{"compound": "MgCd3TeS2Se", "space_group": "Pm", "method": "LDA", "mean electron mass [m_e]": 0.11}
{"compound": "TiSe3 (titanium selenide)", "space_group": "P2_1/m, no. 11", "system": "shear strain of +2.4% between the [010] and [100] directions", "method": "TM", "theoretical band gap [eV]": 0.00}
{"compound": "Ga2AlNP2", "space_group": "I-4m2, no. 119", "system": "+3% uniaxial strain parallel to [001]", "method": "MS-PBEl", "theoretical band gap [eV]": 0.65}
{"compound": "CsAcTeSe", "space_group": "R3m, no. 160", "method": "LDA", "remark": "doubtful: it includes the strain energy of another functional's geometry", "energy of formation [eV/atom]": -1.60}
{"compound": "Li2BeZnSb2 (lithium beryllium zinc antimonide)", "space_group": "P-4m2, no. 115", "method": "PBEsol", "remark": "doubtful", "mean electronic relative permittivity": 12.72, "mean lattice thermal conductivity at 300 K [W/(m K)]": 4.688, "lattice thermal conductivity across the c axis at 300 K [W/(m K)]": 4.918, "lattice thermal conductivity along the c axis at 300 K [W/(m K)]": 4.227, "mean lattice thermal conductivity at 300 K with a single isotope of each element [W/(m K)]": 4.747, "long-wavelength refractive index (mean over directions)": 3.566}
{"compound": "Ba2Ag3P", "space_group": "Pmm2", "method": "PET-OMat-S (machine-learned potential)", "volume [Å³/atom]": 28.9}
{"compound": "MgMn5SSe5", "space_group": "Cm, no. 8", "method": "LDA", "remark": "not the ground state", "net moment [μB/atom]": 1.99}
{"compound": "Pd-Cu compound Pd2Cu", "space_group": "P6_3/mmc, no. 194", "method": "PBEsol+DMFT", "largest lasting moment of a d shell in the paramagnet [μB]": 0.076, "largest instantaneous moment of a d shell [μB]": 0.655, "mass enhancement of the quasiparticles": 1.124}
{"compound": "NbRh3", "space_group": "Pm-3m", "system": "-2% biaxial strain in the (111) plane", "method": "r2SCAN", "remark": "doubtful", "energy relative to the unstrained cell [meV/atom]": 23.13}
{"compound": "CaNiC (calcium nickel carbide)", "space_group": "P4_2/mmc, no. 131", "method": "HSE06", "elastic constant C33 [GPa]": 130.2, "elastic constant C44 [GPa]": 32.99, "Poisson's ratio (Hill average)": 0.291, "longitudinal speed of sound in a polycrystal [km/s]": 6.529, "transverse speed of sound in a polycrystal [km/s]": 3.545, "elastic Debye temperature [K]": 469.8}
{"compound": "BeZn4SeTe4", "space_group": "Imm2, no. 44", "method": "HSE06", "theoretical band gap [eV]": 2.36}
{"compound": "RbTaSI2Cl2", "space_group": "C2", "method": "PET-OMAD-S (machine-learned potential)", "energy of formation [eV/atom]": -1.22}